Simulation summary

Q: What does r2SCAN+U give for CsAgNiF5 [Imma]?
A: The energy of formation is -2.14 eV/atom.